DFT results

Co₂CuSn₄ (space group C2/m, #12) / DFT (PBEsol) / near-Fermi-level density of states (DOS, window half-width ≈ 0.2 eV): 0.713 states/eV per atom
CoNi2Ga (space group P4/mmm), -3% biaxial strain in the (001) plane / DFT (r2SCAN) / near-Fermi-level density of states (DOS, window half-width ≈ 0.2 eV): 0.546 states/eV per atom / Fermi-surface average of vF: 3.030 10⁵ m/s / spin polarisation of the electronic states near the Fermi level: -58.01 % / max. atomic spin moment ms: 1.745 μ_B / E_strain: 14.22 meV atom⁻¹ / average in-plane stress (σxx + σyy)/2 (tensile > 0): -7.411 GPa
Fe7Ni (space group Pmmm), -2.25% biaxial strain in the (001) plane / hybrid DFT (HSE06) / near-Fermi-level density of states (DOS, window half-width ≈ 0.2 eV): 0.358 states/eV per atom / spin polarisation of the electronic states near the Fermi level: -38.56 % / max. atomic spin moment ms: 3.236 μ_B / E_strain: 4.875 meV atom⁻¹ / average in-plane stress (σxx + σyy)/2 (tensile > 0): -4.342 GPa
IrPt (space group R-3m, #166) / MS-B86bl / near-Fermi-level density of states (DOS, window half-width ≈ 0.2 eV): 1.250 states/eV per atom / Fermi-surface average of vF: 5.078 10⁵ m/s / relative energy vs. the I41/amd polymorph: 16.98 meV atom⁻¹